According to r2SCAN, Fe at the Σ19 symmetric tilt grain boundary of bcc Mo with boundary plane (116) and tilt axis [1-10] (one solute atom per 0.61 nm²) (remark: not checked against measurements) has an E_seg^FS (substitutional site in bulk Mo → most stable site on either fracture surface, negative = bound) of -0.97 eV.
According to PBEsol ΔSCF on r2SCAN+rVV10 geometries, an F atom (in C5HF6O2; bonded to C; F-C 1.32 Å; one of 2 alike) of reacted hexafluoroacetylacetone (enol) (split into C5HF6O2 (on Hf) and H (on O)) on surface-fluorinated monoclinic HfO2(001) bearing 7.6 bridging fluorine atoms per square nanometer (coverage 0.95 per nm²) (remark: its lab check passed, but had no case like this; one of several forms of this termination; the surface is metastable, as it has a lower form; other products may be lower) has a F 1s core ionization energy (relative to the vacuum level of the surface with no adsorbate, calibrated using one experimental peak) of 694.08 eV.